First-principles data

triclinic As2PTe3Y6 (P-1), neutral P_i center, 36-atom cell by r²SCAN+D3(BJ) -> density of states within about 0.4 eV of the Fermi level 0.307 states/eV per atom
monoclinic Ba2Li3N4Nb(001) surface (C2/c), 19.1 Å film by r²SCAN+SOC -> theoretical band gap 2.04 eV
rhombohedral Au3Bi2KRb2 (R-3m), neutral Vac_Au center, 32-atom cell by DFT-HSE06 -> theoretical gap between filled and empty levels 0.000 eV
tetragonal Ca2Ga3Ir4Zn (P-4m2), neutral Vac_Ir center (site 2 of 3), 40-atom cell by DFT-r2SCAN -> mean outward shift of the defect site's first shell of neighbours -0.122 Å, largest shift of a host atom 0.155 Å
hexagonal Li3As (lithium arsenide) (P6_3/mmc), (0001) slab, 7.8 Å film by DFT-PBEsol -> ionization energy 2.97 eV
cubic Co (cobalt) (Fm-3m), (111) slab, 8.0 Å film by PBEsol+DMFT -> largest lasting moment of a d shell in the paramagnet 0.916 μB, largest instantaneous moment of a d shell 1.665 μB, mass enhancement of the quasiparticles 2.348
PtPdNi2 (R-3m) by DFT-PBEsol -> lowest optical phonon at the zone centre (negative if imaginary) 35.30 cm⁻¹
monoclinic Ge2Se8SiSn (C2) by BEEF-vdW -> electron effective mass 0.36 electron masses